Formula	Case	Functional	Adiabatic electron affinity [eV]
gaseous SeF2	name: selenium difluoride	B2GP-PLYP-D3(BJ)//ωB97X-D3(BJ)	2.15